Simulation summary

Within DD-PBE0 on HSE06 geometries, a B substitutional on Si next to a Ti substitutional on Si in β-Si3N4 (charge 0, spin 1/2, about Cs symmetry, nucleus: Si with 4 N at 1.73 to 1.74 Å, 3.36 Å from the atom with the most spin, mean of 2 alike) (remark: the isotropic part lacks core polarization) is found to have an isotropic hyperfine interaction with the ²⁹Si nucleus of 3.71 MHz and an anisotropic HF interaction constant b for ²⁹Si (defined by A∥ = a + 2b) of -0.45 MHz.